At the DFT-r2SCAN level, CdLa3 [Pm-3m] (remark: doubtful) shows a N(E) within ~0.2 eV of EF of 1.150 states/eV per atom and a ⟨vF⟩ of 3.307 10⁵ m/s.

According to DFT-PBEsol, CaPtFeSi2 [I-4m2] has an average volume per atom of 15.8 Å³ per atom.

At the DFT-r2SCAN level, ordered Mg0.25Hg0.75Se0.25Te0.75 [R3m] (-1.6% equibiaxial strain in (0001)) shows a lattice strain perpendicular to the (0001) planes of 1.369 %.

According to DFT-HSE06, AuCuHgSnS4 [I-4] has an effective mass of electrons of 0.07 m_e.

At the PET-OMAD-S (machine-learned potential) level, ordered Cd0.2Hg0.2Zn0.6S [R3m] shows a formation enthalpy of -0.63 eV/atom.

According to DFT-PBEsol, LaBrI2 [P21/m] has a bulk modulus K of 27 GPa.

According to optB88-vdW, PtSnTiSe6 [P3m1] (+3.6% equibiaxial strain in (0001)) has a N(E) within ~0.2 eV of EF of 0.363 states/eV per atom, an E_strain of 22.75 meV/atom and a mean in-plane normal stress in the tension-positive convention of 4.117 GPa.

According to r2SCAN+D3(BJ)-ATM, Bi2STeCl2 [P3m1] (ε_[0001] = +2%, uniaxial) has an E_strain of 0.636 meV/atom and a σ (uniaxial, tension positive) of 0.327 GPa.

According to DFT-HSE06, MoZnN2 [P63/mmc] ((0001) biaxial strain, ε∥ = +1%, ε⊥ = 0) has a theoretical Eg (direct) of 2.324 eV.

At the DFT-r2SCAN level, Nb2Ta3 [C2/m] shows an average volume per atom of 18.0 Å³ per atom.

At the DFT-PBEsol level, AlCu2Sr2 [Immm] shows a theoretical band gap of 0.00 eV.

According to r2SCAN+D3(BJ)-ATM, VLiSe3 [Cm] has a theoretical band gap of 0.75 eV.

At the DFT (LDA) level, La2Au [Fm-3m] shows a N(E) within ~0.2 eV of EF of 1.905 states/eV per atom.

At the PET-OMat-S (machine-learned potential) level, MgCd2HgO4 [R3m] shows a lowest zone-center optical phonon frequency (negative if imaginary) of 22.80 cm⁻¹.

At the DFT-r2SCAN level, ordered CdS0.25Se0.25Te0.5 [P-42m] ([001], [100] shear strain component = +4.5%) (remark: without LO-TO splitting) shows a maximum zone-center phonon frequency (no LO-TO splitting) of 239 cm⁻¹.

According to LAK, ScInK2S4 [P-3m1] has an average volume per atom of 23.9 Å³ per atom.

According to DFT-PBEsol, CuPtAg [P4/nmm] has a stiffness matrix element C33 of 198.1 GPa, a stiffness matrix element C44 of 87.43 GPa, a ν_VRH of 0.361, a longitudinal wave velocity of the polycrystalline aggregate of 4.217 km/s, a speed of sound (shear waves, polycrystal) of 1.965 km/s and a Debye temperature derived from elastic moduli of 271.6 K.

At the r2SCAN+D3(BJ) level, Cs2Sr2PBi [P4mm] shows a largest normal-mode wavenumber at the simulation cell's Brillouin-zone center of 194.4 cm⁻¹.

At the MACE-MPA-0 (machine-learned potential) level, ordered Ag2Si0.5Ge0.5Se3 [Cm] (in the Ag4SiGeS6 lattice) (remark: without LO-TO splitting) shows a maximum zone-center phonon frequency (no LO-TO splitting) of 462 cm⁻¹.

According to SevenNet-0 (machine-learned potential), CoIrPt8 [P4/m] has a Hill shear modulus of 47.06 GPa, a Hill Young's modulus EH of 132.2 GPa, a largest normal-mode wavenumber at the simulation cell's Brillouin-zone center of 144.4 cm⁻¹, an energy of mixing ΔE_mix (reference states: CoPt4 and IrPt4, both in space group I4/m) of 8.231 meV/atom, a ν_VRH of 0.404 and a longitudinal wave velocity of the polycrystalline aggregate of 3.852 km/s.

At the rVV10 level, ZrTaSe3Te [P3m1] (at 4 GPa) (remark: without LO-TO splitting) shows a maximum zone-center phonon frequency (no LO-TO splitting) of 269 cm⁻¹.

At the DFT (LDA) level, CoCaGeSi2 [I4mm] shows an average volume per atom of 15.7 Å³ per atom.

At the SOGGA level, PtIn4 [Pm-3m] shows an average volume per atom of 26.9 Å³ per atom.

According to DFT-PBEsol, Bi3SbNb4O16 [P1] (remark: doubtful: the cell isn't fully relaxed) has an effective mass of electrons of 1.03 m_e.

According to rVV10, SnVS2Se2 [P-3m1] has a N(E) within ~0.2 eV of EF of 0.318 states/eV per atom, a spin polarisation near the Fermi level of 81.47 %, a Hill shear modulus of 20.26 GPa, a Hill Young's modulus EH of 51.80 GPa, a stiffness matrix element C11 of 108.2 GPa and a stiffness matrix element C12 of 37.73 GPa.

According to N12, SnMnAg2S4 [I-42m] has an average volume per atom of 19.2 Å³ per atom.

At the DFT-HSE06 level, ordered Si1.5Ge1.5N4 [R-3m] shows a formation enthalpy of -0.54 eV/atom.

At the DFT-PBEsol level, InIr3V2 [P4/mmm] shows a N(E) within ~0.2 eV of EF of 0.943 states/eV per atom, a Hill shear modulus of 105.5 GPa, a Hill Young's modulus EH of 277.4 GPa, a stiffness matrix element C11 of 447.6 GPa, a stiffness matrix element C12 of 134.3 GPa and a stiffness matrix element C13 of 178.7 GPa.

At the DFT-PBEsol level, TiGeO4 [I-4m2] (+2% biaxial strain in the (001) plane, other dimensions held) shows an E_strain of 11.02 meV/atom and a mean in-plane normal stress in the tension-positive convention of 8.038 GPa.

According to DFT (LDA), Hf2CSb [R-3m] has a N(E) within ~0.2 eV of EF of 0.513 states/eV per atom and a ⟨vF⟩ of 5.580 10⁵ m/s.

At the rVV10 level, ordered GaSi0.5Ge0.5Te [Cm] shows a largest normal-mode wavenumber at the simulation cell's Brillouin-zone center of 373.3 cm⁻¹ and an energy of mixing ΔE_mix (reference states: GaGeTe and GaSiTe, both in space group R-3m) of 5.128 meV/atom.

At the SOGGA level, V3SnC2Ge2 [Pmm2] shows an average volume per atom of 16.6 Å³ per atom.